According to HSE06 + SOC, the interface of Zn0.125Cd0.875S0.1875Se0.8125 with InAs0.6875P0.0625Sb0.25, strained to GaSb (110) has a VBO (Zn0.125Cd0.875S0.1875Se0.8125 − InAs0.6875P0.0625Sb0.25) of -1.16 eV, a calculated energy gap of Zn0.125Cd0.875S0.1875Se0.8125 of 1.43 eV and a calculated energy gap of InAs0.6875P0.0625Sb0.25 of 0.114 eV. According to r2SCAN+rVV10 with HSE06 band edges, P3121 BiPO4(0001) on P-3m1 La2O3(0001) has a VBO (BiPO4 − La2O3) of -0.778 eV and a CBO (BiPO4 − La2O3) of -0.965 eV. At the r2SCAN+rVV10 with HSE06 band edges level, LiI(100) (Fm-3m) covered by BeAl2O4(100) (Pnma) shows a VBO (BeAl2O4 − LiI) of -1.89 eV and a CBO (BeAl2O4 − LiI) of 1.56 eV. At the DFT (r2SCAN) level, cementite-type Co3C shows a max. atomic moment of 1.38 Bohr magnetons, a saturation magnetisation μ_0M_s of 1.27 T, a Fermi-level spin polarization magnitude of 60 % and a FM stabilisation energy against the most favourable competing order of 43 meV per magnetic atom. At the DFT (r2SCAN) level, Zn4BeS5 in I-4m2, #119 shows an incompressibility of 82 GPa. At the hybrid DFT (HSE06) level, Cs2GeO2Se in P-1, #2 shows a calculated smallest valence-to-conduction band separation at the same k-point of 3.84 eV and a bandgap calculated with spin–orbit coupling (SOC) of 3.79 eV. According to r2SCAN+rVV10 with HSE06 band edges, a WSSe/MgAl2Se4 heterobilayer (remark: this method failed a lab check: barrier for holes) has a VBO (MgAl2Se4 − WSSe) of -0.163 eV. According to r2SCAN+rVV10 with HSE06 band edges, CdZnTe2(112) (P-4m2) [zincblende (110)] covered by KAuO2(010) (Pmmm) has a VBO (KAuO2 − CdZnTe2) of -0.251 eV and a CBO (KAuO2 − CdZnTe2) of 1.12 eV. According to HSE06 + SOC, the interface of Ga0.0625Al0.9375N with Al0.9375In0.0625N, strained to Al0.25Ga0.75N (10−10) has a CBO (Al0.9375In0.0625N − Ga0.0625Al0.9375N) of -0.261 eV, a calculated energy gap of Ga0.0625Al0.9375N of 5.09 eV and a calculated energy gap of Al0.9375In0.0625N of 4.63 eV. At the HSE06 with r2SCAN's spin-orbit shift level, a WSeTe/MoSeS heterobilayer shows a calculated energy gap of MoSeS of 1.94 eV and a calculated energy gap of WSeTe of 1.49 eV. According to DFT (r2SCAN), a Cr/Si(001) Schottky junction has an interfacial energy per unit area (γ_int) of 0.958 J/m^2. At the r2SCAN+rVV10 level, GdAlO3(001) (Pnma)/SrBi2O4(100) (C2/m) shows a work of separation of 0.595 J/m^2, a shortest interatomic distance across the interface of 2.34 Å and an interfacial dipole of 1.24 eV. According to r2SCAN+rVV10, orthorhombic Cu3Ge has a magnetic moment of 0.0 Bohr magnetons per atom. According to r2SCAN+rVV10 with HSE06 band edges, Sr2ZnN2(001) (I4/mmm) covered by KMgF3(100) (Pm-3m) has a VBO (KMgF3 − Sr2ZnN2) of -5.87 eV and a CBO (KMgF3 − Sr2ZnN2) of 2.30 eV. According to r2SCAN+rVV10 with HSE06 band edges, AlN(10-10) (P63mc) covered by BP(100) (F-43m), fit 3 has a VBO (BP − AlN) of 2.11 eV and a CBO (BP − AlN) of -1.58 eV. According to HSE06 + SOC, the interface of Cd0.75Mg0.25S0.875Se0.125 with Zn0.4375Cd0.5625S0.6875Te0.3125, strained to InP (001) has a CBO (Zn0.4375Cd0.5625S0.6875Te0.3125 − Cd0.75Mg0.25S0.875Se0.125) of 0.0665 eV and a calculated energy gap of Cd0.75Mg0.25S0.875Se0.125 of 2.41 eV. At the r2SCAN+rVV10 level, Co(111) (Fm-3m)/La2O3(0001) (P-3m1) shows a shortest interatomic distance across the interface of 2.16 Å and an interfacial dipole of 2.12 eV. According to r2SCAN+rVV10, P42/mnm ZnF2(100) on Cmcm InI(010) has a work of separation of 0.208 J/m^2, a shortest interatomic distance across the interface of 2.76 Å and an interfacial dipole of 0.137 eV. According to r2SCAN with HSE06 band edges, an Ir electrode on amorphous HfO2 (remark: a learned potential made the glass; doubtful) has a hole Schottky barrier of 3.14 eV. According to r2SCAN+rVV10 with HSE06 band edges, Fm-3m TiN(100) on P63/mmc Zr2N2S(0001) (remark: this method failed a lab check: a barrier's change between two metals on one substrate) has an electron Schottky barrier of -0.0351 eV and a hole Schottky barrier of 1.47 eV. At the r2SCAN+rVV10 with HSE06 band edges level, R-3m RbNdO2(0001) on R-3m BaNiF6(11-20) (remark: 4f levels left out) shows a VBO (RbNdO2 − BaNiF6) of 2.90 eV and a CBO (RbNdO2 − BaNiF6) of 3.70 eV. At the HSE06 with r2SCAN's spin-orbit shift level, a PbI2/HfSSe heterobilayer shows a calculated energy gap of HfSSe of 1.41 eV and a calculated energy gap of PbI2 of 2.54 eV. At the r2SCAN+rVV10 with HSE06 band edges level, the HoRh(111) (Pm-3m)/Sc2Si2O7(010) (C2/m) contact (remark: this method failed a lab check: a barrier's change between two metals on one substrate; 4f levels left out) shows an electron Schottky barrier of 2.16 eV and a hole Schottky barrier of 4.23 eV. According to r2SCAN+rVV10 with HSE06 band edges, InGaN2(100) (Pmc21) [wurtzite (11-20)] covered by ZnSe(100) (F-43m) has a VBO (ZnSe − InGaN2) of -0.281 eV and a CBO (ZnSe − InGaN2) of 0.466 eV. According to r2SCAN+rVV10, a MoTeSe/PtSeS heterobilayer has a binding energy E_b of 16.2 meV/Å², an interfacial distance of 3.35 Å and an interfacial dipole of -0.0944 eV. At the r2SCAN+rVV10 level, Os(0001) (P63/mmc)/CdO(100) (Fm-3m) shows a shortest interatomic distance across the interface of 2.27 Å and an interfacial dipole of 1.64 eV. At the r2SCAN+rVV10 level, Sc2Se3(001) (Fddd)/CuGaS2(110) (I-42d) shows a work of separation of 1.17 J/m^2, a shortest interatomic distance across the interface of 2.40 Å and an interfacial dipole of -0.491 eV. According to r2SCAN+rVV10, TiN(100) (Fm-3m)/Fe3Al2Si4(001) (Cmcm) has a work of separation of 2.81 J/m^2, a shortest interatomic distance across the interface of 1.89 Å and a work function of TiN minus that of Fe3Al2Si4 of -1.18 eV. According to r2SCAN+rVV10 with HSE06 band edges, the Pt(111) (Fm-3m)/Sr2PdO3(001) (Immm) contact, fit 2 (remark: this method failed a lab check: a barrier's change between two metals on one substrate) has an electron Schottky barrier of 1.03 eV and a hole Schottky barrier of 1.00 eV. At the r2SCAN+rVV10 with HSE06 band edges level, the NbIr3(110) (Pm-3m)/MgTe2(110) (Pa-3) contact (remark: this method failed a lab check: a barrier's change between two metals on one substrate) shows an electron Schottky barrier of 0.941 eV and a hole Schottky barrier of 0.801 eV. At the r2SCAN+rVV10 with HSE06 band edges level, a MoTeSe/W0.25Mo0.75S2 heterobilayer shows a CBO (MoTeSe − W0.25Mo0.75S2) of -0.0830 eV. According to DFT (r2SCAN), TiMnFe4 in F-43m, #216 has an incompressibility of 155 GPa.